Relaxed structures from a DFT study of a Ga vacancy near the interface of HfO2 on GaN(0001)

They can include metastable forms and reference structures, such as a clean host or a free molecule. Learned potentials proposed many of the starting structures, and made any amorphous part.

A periodic cell (Ga74H4Hf36N75O73, charge -3), relaxed in HSE06:
262
Lattice="11.4785 0 0 -0.4415 11.47 0 0.3635 -0.1144 23.3649" pbc="T T T"
N 6.709 0.408 0.09
N 8.93 2.58 0.071
N 5.777 3.342 0.07
N 2.553 3.969 0.112
N 4.88 6.365 0.102
N 10.246 7.865 0.12
N 0.976 10.227 0.135
N 0.559 1.565 0.174
N 10.973 4.711 0.17
N 1.829 7.013 0.173
N 6.987 8.618 0.201
N 4.154 9.319 0.209
N 3.652 0.957 0.343
N 7.997 5.618 0.266
N 9.313 10.913 0.331
Ga 4.371 4.546 0.725
Ga 8.799 9.066 0.734
Ga 8.466 0.825 0.804
Ga 10.718 2.888 0.811
Ga 7.535 3.77 0.789
Ga 1.259 5.255 0.845
Ga 9.818 6.096 0.832
Ga 0.552 8.406 0.76
Ga 2.786 10.571 0.777
Ga 5.374 1.598 0.884
Ga 2.235 2.182 0.888
Ga 3.552 7.587 0.939
Ga 5.823 10.058 0.856
Ga 6.617 6.843 0.951
Ga -0.353 11.366 0.991
N 4.435 4.552 2.698
N 8.864 9.124 2.719
N 2.715 10.647 2.742
N 8.451 0.745 2.759
N 5.36 1.515 2.805
N 2.251 2.229 2.815
N 10.658 2.976 2.774
N 7.558 3.795 2.754
N 1.351 5.318 2.808
N 9.754 6.081 2.772
N 6.654 6.843 2.835
N 3.563 7.599 2.848
N 0.516 8.357 2.762
N 5.815 9.956 2.784
N 11.081 11.402 2.88
Ga 6.689 0.241 3.447
Ga 3.592 0.946 3.423
Ga 8.882 2.516 3.418
Ga 5.774 3.316 3.411
Ga 2.698 4.03 3.39
Ga 11.06 4.779 3.396
Ga 7.991 5.574 3.444
Ga 10.198 7.874 3.375
Ga 7.106 8.646 3.417
Ga 0.975 10.133 3.417
Ga 9.291 10.894 3.422
Ga 0.491 1.732 3.465
Ga 4.873 6.321 3.51
Ga 4.041 9.395 3.487
Ga 1.835 7.101 3.572
N 2.696 4.012 5.333
N 11.02 4.75 5.343
N 10.118 7.873 5.326
N 4.051 9.513 5.342
N 6.712 0.217 5.378
N 3.568 0.986 5.364
N 0.477 1.746 5.404
N 8.876 2.499 5.377
N 5.793 3.238 5.354
N 8.02 5.561 5.383
N 4.988 6.22 5.356
N 7.103 8.628 5.363
N 0.923 10.172 5.356
N 9.31 10.909 5.373
N 1.639 7.049 5.533
Ga 1.313 5.208 5.919
Ga 0.371 8.423 5.931
Ga 8.443 0.717 6.016
Ga 5.354 1.459 5.965
Ga 2.266 2.245 5.988
Ga 10.622 3.004 6.036
Ga 7.542 3.786 5.987
Ga 4.468 4.563 5.97
Ga 9.765 6.081 5.998
Ga 6.618 6.839 5.981
Ga 8.832 9.135 6.023
Ga 5.745 9.875 5.984
Ga 2.726 10.623 5.982
Ga 11.079 11.425 6.001
Ga 1.95 7.141 7.655
N 5.376 1.46 7.916
N 2.274 2.256 7.939
N 7.575 3.778 7.95
N 4.481 4.523 7.925
N 1.385 5.286 7.9
N 0.473 8.392 7.902
N 5.812 9.891 7.948
N 2.7 10.666 7.943
N 11.537 -0.037 7.957
N 8.469 0.709 7.974
N 10.669 3.037 8.01
N 9.787 6.086 7.966
N 6.687 6.854 7.955
N 8.894 9.133 7.983
Ga 3.608 0.978 8.54
Ga 5.794 3.242 8.533
Ga 2.72 4.05 8.546
N 3.521 7.587 8.527
Ga 6.689 0.19 8.58
Ga 0.53 1.732 8.59
Ga 8.89 2.494 8.578
Ga 11.126 4.855 8.626
Ga 8.006 5.581 8.567
Ga 4.934 6.294 8.552
Ga 10.23 7.862 8.629
Ga 7.12 8.634 8.623
Ga 4.048 9.429 8.569
Ga 0.945 10.142 8.567
Ga 9.354 10.906 8.633
N 6.704 0.178 10.529
N 3.638 0.983 10.472
N 5.808 3.218 10.47
N 2.752 4.028 10.494
N 7.981 5.573 10.521
N 4.919 6.274 10.55
N 0.932 10.166 10.511
N 0.564 1.745 10.565
N 8.891 2.471 10.553
N 11.109 4.838 10.639
Ga 3.457 7.576 10.597
N 10.186 7.871 10.59
N 7.108 8.654 10.579
N 4.035 9.433 10.568
N 9.381 10.92 10.599
Ga 7.541 3.774 11.034
Ga 8.444 0.655 11.148
Ga 2.37 2.248 11.121
Ga 10.677 3.015 11.053
Ga 4.523 4.5 11.143
Ga 6.648 6.874 11.14
Ga 2.705 10.684 11.107
Ga 5.396 1.456 11.167
Ga 1.459 5.244 11.213
Ga 0.439 8.444 11.209
Ga 11.583 -0.039 11.259
Ga 9.704 6.109 11.272
N 1.761 7.095 11.29
Ga 8.867 9.139 11.32
Ga 5.763 9.909 11.265
O 10.622 2.81 12.912
O 7.522 3.694 12.908
H 8.836 9.243 12.876
O 2.508 11.016 12.892
O 5.391 1.244 12.979
O 2.524 2.325 13.019
O 4.814 4.223 12.979
O 2.079 5.121 13.045
O 9.244 6.246 13.045
O 6.403 6.911 12.986
O 0.34 0.107 13.123
O 8.338 0.632 13.071
O 0.493 8.705 13.097
O 5.718 9.951 13.129
O 3.329 8.119 13.451
Hf 1.642 7.087 13.707
Hf 8.836 2.495 13.872
Hf 0.725 1.936 13.976
Hf 6.456 5.128 14.068
Hf 3.91 0.829 14.172
Hf 5.13 8.066 14.207
Hf 3.385 4.381 14.409
Hf 1.257 10.168 14.358
O 4.72 6.066 14.625
Hf 6.873 11.114 14.569
O 11.448 6.021 14.673
O 9.009 4.129 15.012
Hf 9.463 6.229 14.976
O 6.803 9.07 15.033
O 1.876 0.825 15.172
O 1.505 3.402 15.239
O 3.102 10.513 15.232
O 10.462 1.865 15.355
O 2.404 5.967 15.406
O 7.748 1.765 15.477
O 4.001 2.516 15.483
O 1.42 8.287 15.501
O 5.606 0.403 15.561
O 7.446 6.299 15.551
O 6.005 4.116 15.761
O 11.318 10.209 15.789
O 8.534 10.792 15.876
O 9.679 7.982 16.212
O 4.324 8.441 16.194
Hf 0.7 5.003 16.283
Hf 10.722 0.221 16.671
Hf 6.021 2.257 16.675
Hf 7.853 8.939 16.683
O 9.942 5.296 16.844
Hf 9.378 3.182 16.86
Hf 4.224 10.444 16.896
Hf 2.521 2.252 17.038
Hf 2.97 7.197 16.951
Hf 0.004 8.614 17.115
O 6.247 10.186 17.224
O 2.459 4.383 17.32
O 4.672 5.905 17.301
Hf 6.694 5.502 17.399
O 0.659 6.603 17.537
O 0.84 1.251 17.555
O 7.545 3.488 17.551
O 11.368 3.667 17.604
O 3.539 0.555 17.749
O 6.958 7.53 17.893
O 2.027 8.921 17.88
O 9.804 1.491 18.024
O 4.43 2.863 18.116
O 10.621 10.223 18.174
O 6.115 0.944 18.342
O 8.207 9.611 18.711
Hf 3.828 4.794 18.775
Hf 10.384 5.649 18.834
O 8.409 5.804 18.835
O 4.404 9.903 18.901
O 3.049 6.749 19.025
Hf 11.52 2.303 19.186
O 5.868 4.888 19.241
O 10.353 7.665 19.16
Hf 6.385 10.591 19.224
O 2.091 2.822 19.316
Hf 4.381 1.201 19.602
O 10.088 3.766 19.655
Hf 7.947 7.611 19.715
Hf 2.849 8.908 19.717
Hf 9.662 10.502 19.956
O 11.428 0.583 20.291
O 6.439 8.919 20.448
O 2.33 10.647 20.45
O 8.379 0.21 20.461
O 5.579 2.546 20.686
O 5.74 0.117 20.764
O 1.348 5.145 20.817
O 3.899 4.73 20.942
O 1.346 7.885 20.871
O 9.037 8.779 21.034
Hf 6.153 4.455 21.144
O 10.064 5.922 21.095
O 4.005 7.894 21.113
O 6.909 6.475 21.181
O 2.952 1.496 21.276
O 11.667 2.86 21.298
O 7.939 3.463 21.28
Hf 10.831 7.848 21.322
O 11.158 9.886 21.253
Hf 2.131 3.359 21.42
Hf 7.114 1.395 21.539
Hf 2.632 6.448 21.489
Hf 1.439 -0.051 21.631
Hf 9.998 3.956 21.683
Hf 5.775 8.018 22.077
H 8.251 5.743 22.644
H 3.983 0.944 22.692
H 9.773 10.796 22.687

A periodic cell (Ga74H4Hf36N75O73, charge -2, net moment 1 μB), relaxed in HSE06:
262
Lattice="11.4785 0 0 -0.4415 11.47 0 0.3635 -0.1144 23.3649" pbc="T T T"
N 6.711 0.41 0.094
N 8.932 2.582 0.078
N 5.776 3.344 0.078
N 2.556 3.967 0.116
N 4.883 6.365 0.109
N 10.246 7.864 0.119
N 0.976 10.228 0.134
N 0.557 1.565 0.182
N 10.975 4.711 0.172
N 1.83 7.012 0.16
N 6.987 8.619 0.203
N 4.155 9.32 0.231
N 3.653 0.961 0.345
N 7.997 5.619 0.269
N 9.313 10.913 0.332
Ga 4.37 4.547 0.72
Ga 0.553 8.404 0.745
Ga 8.802 9.065 0.724
Ga 8.471 0.828 0.797
Ga 10.72 2.89 0.809
Ga 7.536 3.771 0.785
Ga 1.26 5.256 0.833
Ga 9.819 6.095 0.827
Ga 5.833 10.065 0.836
Ga 2.782 10.577 0.752
Ga 5.376 1.603 0.877
Ga 2.233 2.185 0.884
Ga 6.617 6.843 0.947
Ga 3.548 7.577 0.917
Ga -0.353 11.365 0.988
N 4.436 4.556 2.701
N 8.866 9.124 2.717
N 2.715 10.652 2.74
N 8.453 0.745 2.759
N 5.362 1.518 2.805
N 2.253 2.23 2.817
N 10.661 2.976 2.776
N 7.56 3.795 2.755
N 1.354 5.318 2.803
N 9.756 6.08 2.771
N 6.656 6.843 2.836
N 3.562 7.595 2.845
N 0.517 8.357 2.755
N 5.822 9.96 2.782
N -0.395 11.4 2.881
Ga 6.695 0.252 3.431
Ga 3.593 0.956 3.406
Ga 8.885 2.519 3.413
Ga 5.777 3.321 3.405
Ga 2.698 4.033 3.386
Ga 11.062 4.779 3.393
Ga 7.997 5.573 3.438
Ga 10.199 7.871 3.368
Ga 7.116 8.641 3.408
Ga 4.047 9.387 3.352
Ga 0.969 10.129 3.407
Ga 9.293 10.893 3.416
Ga 0.49 1.731 3.461
Ga 4.88 6.316 3.502
Ga 1.821 7.095 3.56
N 2.702 4.011 5.333
N 11.029 4.753 5.343
N 10.123 7.867 5.323
N 4.086 9.63 5.271
N 6.694 0.213 5.373
N 3.581 0.961 5.358
N 0.481 1.741 5.402
N 8.874 2.495 5.374
N 5.789 3.254 5.352
N 8.019 5.56 5.38
N 4.971 6.265 5.361
N 7.11 8.622 5.361
N 0.916 10.163 5.353
N 9.304 10.904 5.37
N 1.665 7.064 5.526
Ga 1.323 5.22 5.919
Ga 0.373 8.406 5.937
Ga 8.446 0.719 6.017
Ga 5.356 1.48 5.973
Ga 2.265 2.247 5.987
Ga 10.626 3.006 6.034
Ga 7.545 3.786 5.989
Ga 4.465 4.587 5.972
Ga 9.766 6.076 5.999
Ga 6.628 6.829 5.988
Ga 8.847 9.128 6.027
Ga 5.836 9.89 6.018
Ga 2.652 10.665 6.016
Ga 11.067 11.426 6.002
Ga 1.932 7.132 7.713
N 5.375 1.461 7.915
N 2.276 2.251 7.933
N 7.574 3.776 7.947
N 4.48 4.529 7.923
N 1.382 5.281 7.901
N 0.466 8.389 7.906
N 2.699 10.658 7.944
N 8.464 0.705 7.969
N 10.668 3.033 8.005
N 9.785 6.083 7.965
N 6.686 6.853 7.957
N 8.89 9.132 7.983
N 5.806 9.888 7.95
N 11.094 11.43 7.954
Ga 3.608 0.982 8.55
Ga 5.793 3.247 8.537
Ga 2.722 4.047 8.55
N 3.526 7.595 8.522
Ga 6.689 0.196 8.591
Ga 0.528 1.731 8.593
Ga 8.889 2.492 8.58
Ga 11.121 4.849 8.631
Ga 8.006 5.577 8.573
Ga 4.934 6.295 8.565
Ga 10.221 7.857 8.638
Ga 7.124 8.626 8.637
Ga 4.048 9.431 8.605
Ga 0.933 10.138 8.582
Ga 9.351 10.904 8.639
N 6.702 0.177 10.531
N 3.636 0.981 10.471
N 8.889 2.468 10.549
N 5.805 3.219 10.469
N 2.752 4.025 10.493
N 7.979 5.57 10.522
N 0.93 10.166 10.514
N 0.563 1.743 10.561
N 11.107 4.834 10.638
N 4.917 6.274 10.555
Ga 3.462 7.576 10.627
N 10.182 7.869 10.592
N 7.105 8.653 10.583
N 4.035 9.436 10.579
N 9.378 10.919 10.6
Ga 7.54 3.771 11.039
Ga 2.367 2.247 11.127
Ga 10.674 3.012 11.057
Ga 2.7 10.686 11.118
Ga 8.443 0.655 11.157
Ga 5.394 1.458 11.172
Ga 4.521 4.499 11.152
Ga 1.458 5.24 11.218
Ga 6.65 6.871 11.15
Ga 0.436 8.442 11.213
Ga 11.58 -0.037 11.265
Ga 9.703 6.105 11.277
N 1.754 7.092 11.274
Ga 8.867 9.137 11.328
Ga 5.766 9.912 11.28
O 10.62 2.806 12.912
O 7.522 3.688 12.907
H 8.835 9.243 12.882
O 2.504 11.02 12.894
O 5.386 1.245 12.977
O 2.518 2.326 13.017
O 4.817 4.221 12.982
O 2.083 5.124 13.044
O 9.241 6.243 13.046
O 6.405 6.906 12.991
O 0.337 0.11 13.125
O 8.334 0.631 13.073
O 0.497 8.706 13.093
O 5.715 9.953 13.135
O 3.34 8.102 13.426
Hf 1.643 7.088 13.711
Hf 8.834 2.492 13.88
Hf 0.723 1.939 13.983
Hf 6.463 5.123 14.076
Hf 3.911 0.829 14.178
Hf 5.13 8.058 14.213
Hf 3.388 4.383 14.413
Hf 1.253 10.172 14.36
O 4.725 6.06 14.632
Hf 6.873 11.113 14.58
O 11.449 6.019 14.671
O 8.995 4.131 15.015
Hf 9.463 6.23 14.978
O 6.805 9.066 15.03
O 1.879 0.828 15.173
O 1.505 3.405 15.241
O 3.101 10.507 15.227
O 10.46 1.869 15.359
O 2.405 5.972 15.407
O 7.746 1.759 15.48
O 4.001 2.519 15.481
O 1.418 8.29 15.494
O 5.601 0.402 15.563
O 7.446 6.303 15.555
O 6.007 4.115 15.768
O 11.316 10.213 15.789
O 8.535 10.79 15.879
O 9.683 7.982 16.212
O 4.319 8.434 16.191
Hf 0.701 5.005 16.284
Hf 10.718 0.221 16.675
Hf 6.021 2.254 16.681
Hf 7.853 8.932 16.68
O 9.946 5.298 16.841
Hf 9.378 3.184 16.863
Hf 4.219 10.436 16.892
Hf 2.523 2.251 17.036
Hf 2.972 7.189 16.963
Hf 0.007 8.616 17.108
O 6.246 10.185 17.217
O 2.461 4.385 17.32
O 4.67 5.908 17.31
Hf 6.696 5.5 17.4
O 0.665 6.607 17.537
O 0.839 1.256 17.554
O 7.546 3.484 17.555
O 11.369 3.677 17.613
O 3.539 0.551 17.744
O 6.958 7.529 17.895
O 2.037 8.921 17.877
O 9.805 1.493 18.028
O 4.428 2.857 18.117
O 10.627 10.222 18.175
O 6.116 0.943 18.349
O 8.209 9.609 18.706
Hf 3.83 4.784 18.775
Hf 10.386 5.643 18.834
O 8.41 5.798 18.834
O 4.406 9.906 18.9
O 3.05 6.746 19.048
Hf 11.52 2.304 19.184
O 5.87 4.879 19.239
O 10.342 7.66 19.165
Hf 6.387 10.59 19.215
O 2.096 2.822 19.32
Hf 4.374 1.186 19.602
O 10.085 3.762 19.657
Hf 7.955 7.609 19.709
Hf 2.847 8.922 19.716
Hf 9.662 10.501 19.953
O 11.426 0.584 20.289
O 6.443 8.918 20.444
O 2.328 10.668 20.434
O 8.379 0.208 20.456
O 5.575 2.54 20.69
O 5.739 0.109 20.766
O 1.336 5.145 20.809
O 3.895 4.731 20.942
O 1.34 7.898 20.861
O 9.034 8.782 21.037
Hf 6.155 4.446 21.136
O 10.06 5.919 21.1
O 4 7.917 21.126
O 6.906 6.473 21.181
O 2.95 1.499 21.288
O 11.67 2.856 21.301
O 7.939 3.455 21.283
Hf 10.827 7.848 21.314
O 11.156 9.889 21.257
Hf 2.134 3.362 21.412
Hf 7.113 1.388 21.528
Hf 2.626 6.453 21.456
Hf 1.432 -0.041 21.622
Hf 9.999 3.954 21.679
Hf 5.782 8.012 22.06
H 8.253 5.741 22.645
H 3.978 0.957 22.694
H 9.778 10.796 22.688
